At the CCSD(T)//PBE0-D3(BJ) level, the gas-phase reaction SeCl → Se + Cl shows a bond dissociation enthalpy at 298 K of 249.9 kJ/mol.

According to B3LYP-D4/C-PCM with no outer waters, the water-solvated [NbO(C₂H₆O₇P₂)(OH)(H₂O)₂] complex (distorted octahedral, singlet, ligand bound by 2 phosphoryl O, protonated at alcohol O and phosphoryl O ×2; ligand, in any protonation state: 1-hydroxyethane-1,1-diphosphonate) has a highest harmonic wavenumber of 3804 cm-1.

At the PBEsol on rescaled r2SCAN geometries level, interstitial B (Bᵢ) diffusion in tetragonal Si₂W (I4/mmm) (remark: not checked against measurements) shows a migration barrier for diffusion in three dimensions (without zero-point energy) of 2.25 eV and a migration barrier for diffusion in three dimensions (with zero-point energy from r2SCAN) of 2.22 eV.

According to r2SCAN-D4//ωB97X-D3(BJ), the gas-phase dissociation GaF3(OMe2) → GaF2(OMe2) + F (remark: not checked against measurements) has a bond dissociation energy at 0 K of 5.50 eV.

At the PBEsol ΔSCF on r2SCAN+rVV10 geometries level, a surface Co atom (bonded to H and 7 Si; 0.5 Å below the adsorbate-free surface's top heavy atom) beside reacted HI (split into I (on Co and Si) and H (on Co)) on adsorbate-free CoSi₂(111) cut to expose an intact Si-Co-Si sandwich layer (coverage 0.91 per nm²) (remark: its lab check passed, but had no case like this; other products may be lower) shows a core-level Co 2p3/2 binding-energy shift (relative to the substrate's own line) of -0.04 eV.

At the dielectric-dependent range-separated hybrid r2SCAN level, As_Se point defect in suspended monolayer 2H-MoSe₂ (remark: depends on the cell's size; such values missed their lab check) shows a transition level above valence band (+1/0) of 0.10 eV, a transition level below conduction band (+1/0) of 2.33 eV and a transition level relative to the vacuum level (+1/0) of -5.88 eV.

According to ωB97M-V//ωB97X-D3(BJ), electron-attachment-induced CHF₂ loss from gas-phase C₂HF₅ giving CF₃⁻ (parent molecule: pentafluoroethane) (remark: not checked against measurements) has a thermochemical threshold energy at 0 K of 2.30 eV.

At the RPBE on r2SCAN+rVV10 geometries level, one Sc atom on free-standing monolayer 1H-MoSe2 with one Mo vacancy (remark: the same calculation in r2SCAN+rVV10 missed its lab check) shows a binding energy (at its deepest site, against the free atom, positive if bound) of 9.17 eV and an energy relative to an adatom on the pristine sheet (at its deepest site) of -7.87 eV.

At the LAK on r2SCAN geometries level, a Ga atom (bonded to 4 O; 3.60 Å from the defect) at an O vacancy holding one H (charge +1; as H on metal; the missing O was bonded to 2 In and 1 Ga; nearest metals Ga at 1.7 Å, In at 2.1 Å, In at 2.8 Å, Ga at 3.1 Å and Ga at 3.2 Å) in indium gallium oxide (amorphous, 1 In per 1 Ga) (remark: such values missed their lab check; a learned potential made the glass) shows a quadrupole coupling C_Q of ⁷¹Ga of -19.5 MHz.

At the transition-state theory on rev-vdW-DF2//r2SCAN+rVV10 level, the reaction RuO4 → RuO3* + O* at a full inhibitor layer of ethanol (bound by EtOH → C2H5O* + ½ H2; 5.7 per nm²) on pristine Ru(0001) (1.57 nm² cell, gas at 10 Pa) (remark: not checked against measurements; a higher saddle may lie on the way; from a constrained structure, not a true saddle; its electronic state is in doubt; the inhibitors move aside, over an unknown barrier; with estimated vibrations) shows a log10 of the reaction probability per collision (250 °C) of 0.0.

According to ωB97M-V/SMD//B3LYP-D4 with no outer waters, the water-solvated [Co(OH)₃(H₂O)₃] complex (octahedral, singlet) has a HOMO energy of -9.851 eV, a LUMO energy (may be a diffuse state) of 0.655 eV, a continuum solvation energy of -155.0 kJ/mol and a dipole moment of 7.69 D.

At the r2SCAN on r2SCAN+rVV10 geometries level, a C atom (in C3H7ClSi; bonded to 3 H and C) of the adsorbed product of the step O-H* + O-Si(nPr)Cl2* → (O)2Si(nPr)Cl* + HCl (earlier: Si(nPr)Cl3 binds at O-H and loses Cl as HCl) on a-SiO₂ (4.1 OH/nm²) (coverage 0.69 per nm²) (remark: one small patch, and a learned potential made the glass; the surface is metastable, as it has a lower form; the product may have lower forms) shows a Bader charge of C (ground state) of 0.03 e, a Bader charge of C (with the core hole, counting its charge) of -1.10 e and an adsorbate's gain of Bader electrons with the core hole (which overstates the charge transfer) of 0.06.

According to rev-vdW-DF2, substitutional Ti on the Si site 2.3 Å below the Mo/Si-terminated (110) surface of tetragonal MoSi₂ (remark: this method missed its lab check on pure metals) has a substitution energy (Ti taken from solid Ti, Si returned to solid Si) of 0.56 eV and a segregation energy (from the like site 4.5 Å deep, negative if this site is favored) of -0.24 eV.

According to PBEsol at r2SCAN's lattice, a pair made of an Y-for-Hf substitution and a H interstitial (Y_{Hf}–Hᵢ) in monoclinic HfO₄Zr (Pc) (polar orthorhombic phase, Hf and Zr in alternate (001) planes, charge -2, C1 symmetry, local vibrational mode: the 3rd highest of 3) has a harmonic wavenumber of 1057 cm-1.

According to scalar-relativistic r2SCAN, an isolated system of one neutral magnesium atom and one neutral krypton atom (lowest electronic state found, the interaction energy over the bare nuclei's repulsion) (remark: not checked against measurements) has a screening function (1.8 Å apart) of 0.00168, a screening function (2 Å apart) of 0.00101, a screening function (2.2 Å apart) of 0.000639, a screening function (2.4 Å apart) of 0.000423, a screening function (2.6 Å apart) of 0.000289 and a screening function (2.8 Å apart) of 0.000199.

At the ωB97M-V/SMD//B3LYP-D4 level, the intermediate in the aqueous cleavage of the Si-N bond of Si(OH)3-NH2 (a cluster model of silicon nitride) by water (no further explicit waters, etchant at 1 mol/L, associative path; at this point: adduct) shows a Si-N Wiberg bond order (bond to the leaving group) of 0.40, an intrinsic atomic orbital charge on the central Si of 1.87 e and an intrinsic atomic orbital charge on the leaving N of -0.77 e.

According to r2SCAN+rVV10, rock-salt AlN doped with 50 at.% Ga (cation basis) (stress-free, one quasi-random Al24Ga24N48 cell) has an effective coordination number of Al of 6.0, a mean bond length of Al of 2.044 Å, an effective coordination number of Ga of 6.0, a mean bond length of Ga of 2.081 Å, an effective coordination number of N of 6.0 and a mean bond length of N of 2.062 Å.

According to HSE, a W-for-Hf substitution (W_{Hf}) in monoclinic HfO₂ (charge -1, spin 3/2, about C1 symmetry, nucleus: W with 7 O at 2.03 to 2.72 Å, part of the defect and with the most spin) has a net spin on the atom (in its Voronoi cell) of 2.261 electrons, a net s spin on the atom (in its PAW sphere) of 0.107 electrons, a net p spin on the atom (in its PAW sphere) of 0.005 electrons, a net d spin on the atom (in its PAW sphere) of 2.110 electrons and a net f spin on the atom (in its PAW sphere) of 0.002 electrons.

According to r2SCAN-D4//ωB97X-D3(BJ), gaseous NbF3 (name: niobium trifluoride) (remark: not checked against measurements; a ground state's spin is unsure) has a vertical ionization energy of 8.57 eV, an adiabatic ionization energy of 8.19 eV, a vertical electron affinity of 0.85 eV, an adiabatic electron affinity of 0.91 eV and an anion vertical detachment energy of 0.98 eV.

At the rev-vdW-DF2 level, a single Cu adatom on Si(100)-(2×1), with one H on each dimer atom (remark: the same calculation in r2SCAN+rVV10 missed its lab check on barriers; the adatom is metastable, as it's lower once it enters or rearranges the surface; it may sink or react before it hops) shows a hopping diffusion barrier in the easiest direction of 0.238 eV.

According to a collision-limit estimate on ωB97M(2)//PBE0-D3(BJ), the gas-phase reaction SbCl2(OMe) → SbCl2 + OMe (remark: not checked against measurements) has a log10 of an upper bound on the high-pressure rate constant in s⁻¹ (200 °C) of -15.7, a log10 of an upper bound on the high-pressure rate constant in s⁻¹ (300 °C) of -9.7 and a log10 of an upper bound on the high-pressure rate constant in s⁻¹ (400 °C) of -5.5.

At the LDA level, Al/Ta co-doped orthorhombic Pbcn HfO₂ with 12.5% Al and 12.5% Ta on the cation sites (stress-free, one quasi-random Hf24Al4Ta4O64 cell) (remark: not checked against measurements) shows a calculated band gap (counting any defect levels) of 3.8 eV.

At the r2SCAN ΔSCF on r2SCAN+rVV10 geometries level, an Al atom (bonded to 3 Cl, and to 2 N and Al of the surface) of intact adsorbed AlCl3 on bare AlN(10-10) (coverage 1.08 per nm²) (remark: not checked against measurements; at best metastable, as a reacted form is lower) shows a core-level Al 2p3/2 binding-energy shift (relative to Al bonded to 3 Cl in gaseous AlCl3) of -2.37 eV, an initial-state part of the Al 2p3/2 shift (relative to Al bonded to 3 Cl in gaseous AlCl3) of -0.66 eV and a final-state (screening) part of the Al 2p3/2 shift (relative to Al bonded to 3 Cl in gaseous AlCl3) of -1.71 eV.

At the r2SCAN+rVV10 level, Al(110) + 8.9 N/nm² (adsorbed on the bare surface) (0.90 nm² cell) (remark: a rebuilt layer, which a real surface needn't reach; this method missed its lab check on level shifts) shows a work function of 3.40 eV and a change in work function from the unmodified surface of -0.78 eV.